Formula  Space group  Theory  Formation energy [eV atom⁻¹]
ScTaRu<sub>2</sub>  No. 225  DFT-PBEsol  -0.60
Y4AsTe3  Cmmm  DFT-PBEsol  -1.48
Ti<sub>3</sub>MoB<sub>4</sub>  No. 6  DFT-r2SCAN  -0.88
Ti3SnO  Cmcm  r2SCAN+rVV10  -1.36